Computed values

Crystal  Symmetry  Case  Theory  Result  measured
LuHf2TiRu2Ir2  R-3m, #166  -  r2SCAN meta-GGA  D_calc 14.37 g cm⁻³; energy relative to the most stable decomposition products 76 meV per atom; cohesive energy of the solid 6.94 eV atom⁻¹; density of states at the Fermi level 0.74 per eV per atom  -
Rb2BaSi2Te2O12  R-3, #148  -  r2SCAN+rVV10  D_calc 5.01 g cm⁻³; energy relative to the most stable decomposition products 69 meV per atom; cohesive energy of the solid 4.91 eV atom⁻¹  -
Sr3SnO  R-3m  -  r2SCAN+rVV10  D_calc 4.84 g cm⁻³; energy relative to the most stable decomposition products 21 meV per atom; cohesive energy of the solid 4.15 eV atom⁻¹  Sr3SnO (perovskite type, Pm-3m): density 4.78 g/cm³
CsHf12B27  P-3m1, #164  -  r2SCAN meta-GGA  D_calc 8.45 g cm⁻³; energy relative to the most stable decomposition products 62 meV per atom; cohesive energy of the solid 7.01 eV atom⁻¹; density of states at the Fermi level 0.11 per eV per atom  -
Y2Co3Ga  P63/mmc, #194  -  r2SCAN meta-GGA  D_calc 7.08 g cm⁻³; energy relative to the most stable decomposition products 70 meV per atom; cohesive energy of the solid 4.48 eV atom⁻¹; density of states at the Fermi level 0.47 per eV per atom  -
Al2Cr2Te5  P63/mmc  -  r2SCAN+rVV10  D_calc 5.15 g cm⁻³; energy relative to the most stable decomposition products 46 meV per atom; cohesive energy of the solid 3.49 eV atom⁻¹; density of states at the Fermi level 0.36 per eV per atom  -
Cu2CdSiTe4  Pc, #7  -  r2SCAN meta-GGA  D_calc 5.76 g cm⁻³; cohesive energy of the solid 3.04 eV atom⁻¹  Cu2CdSiTe4 (tetragonal, I-42m): density 5.8811 g/cm³ (calculated from X-ray cell)
apatite-type Gd5Si3O12N  -  -  r2SCAN meta-GGA  D_calc 6.64 g cm⁻³; energy relative to the most stable decomposition products 50 meV per atom; cohesive energy of the solid 6.81 eV atom⁻¹  -
Sr5Ca3Nb8Si4O28  P1, #1  -  r2SCAN meta-GGA  D_calc 4.87 g cm⁻³; cohesive energy of the solid 6.46 eV atom⁻¹  -
Cs2HfNiAs2  P-4m2, #115  -  r2SCAN+rVV10  D_calc 5.04 g cm⁻³; cohesive energy of the solid 3.89 eV atom⁻¹; density of states at the Fermi level 0.402 per eV per atom  -
Mg2Hg8SeS9  P1, #1  -  r2SCAN+rVV10  D_calc 7.27 g cm⁻³; energy relative to the most stable decomposition products 44 meV per atom; cohesive energy of the solid 2.49 eV atom⁻¹  -
Ru2GaAlGe  I41/amd, #141  -  r2SCAN meta-GGA  D_calc 8.96 g cm⁻³; energy relative to the most stable decomposition products 28 meV per atom; cohesive energy of the solid 5.07 eV atom⁻¹; density of states at the Fermi level 0.10 per eV per atom  -
FeWN2  P63mc, #186  -  r2SCAN meta-GGA  D_calc 11.34 g cm⁻³; energy relative to the most stable decomposition products 32 meV per atom; cohesive energy of the solid 5.95 eV atom⁻¹; density of states at the Fermi level 0.09 per eV per atom  -
LuMgCu4  F-43m  -  r2SCAN meta-GGA  D_calc 8.45 g cm⁻³; energy relative to the most stable decomposition products -33 meV per atom; cohesive energy of the solid 3.84 eV atom⁻¹; density of states at the Fermi level 0.41 per eV per atom  -
Cs2SnF4  Fmm2, #42  -  r2SCAN meta-GGA  D_calc 4.34 g cm⁻³; energy relative to the most stable decomposition products 55 meV per atom; cohesive energy of the solid 3.88 eV atom⁻¹  -
KPt3In5Ga  Pmmn, #59  -  r2SCAN+rVV10  D_calc 8.88 g cm⁻³; cohesive energy of the solid 4.04 eV atom⁻¹; density of states at the Fermi level 0.361 per eV per atom  -
NiAs-type magnesium telluride  P63/mmc, #194  treated as non-magnetic  r2SCAN+rVV10  D_calc 4.85 g cm⁻³; cohesive energy of the solid 3.17 eV atom⁻¹  MgTe (phase not stated): cohesive energy 132 kcal/mol (four-coordinate structure); MgTe (wurtzite, P63mc): density 3.85 g/cm³
Ca3Cu12SnO16  C2/m, #12  -  HSE06 hybrid DFT  D_calc 6.01 g cm⁻³; energy relative to the most stable decomposition products 113 meV per atom  -
Li2Nb3Ga7O2  P2/c, #13  treated as non-magnetic  r2SCAN meta-GGA  D_calc 7.08 g cm⁻³; cohesive energy of the solid 4.23 eV atom⁻¹; density of states at the Fermi level 0.263 per eV per atom  -
Ba2PdO3  Immm, #71  -  r2SCAN+rVV10  D_calc 6.88 g cm⁻³; energy relative to the most stable decomposition products -67 meV per atom; cohesive energy of the solid 5.16 eV atom⁻¹  -
Ir3Ge2  Cmcm  -  r2SCAN meta-GGA  D_calc 16.09 g cm⁻³; energy relative to the most stable decomposition products 82 meV per atom; cohesive energy of the solid 6.01 eV atom⁻¹; density of states at the Fermi level 0.30 per eV per atom  -
MnPt4  C2/m, #12  -  r2SCAN meta-GGA  D_calc 18.42 g cm⁻³; energy relative to the most stable decomposition products 20 meV per atom; cohesive energy of the solid 5.59 eV atom⁻¹; density of states at the Fermi level 0.88 per eV per atom  -
normal spinel magnesium aluminate  -  -  r2SCAN meta-GGA  D_calc 3.58 g cm⁻³; energy relative to the most stable decomposition products -41 meV per atom; cohesive energy of the solid 6.15 eV atom⁻¹  density 3.55 g/cm³ (spinel), cohesive energy 6.101 eV per atom
K2PdS  Cmcm, #63  -  r2SCAN meta-GGA  D_calc 3.64 g cm⁻³; energy relative to the most stable decomposition products 61 meV per atom; cohesive energy of the solid 3.07 eV atom⁻¹  -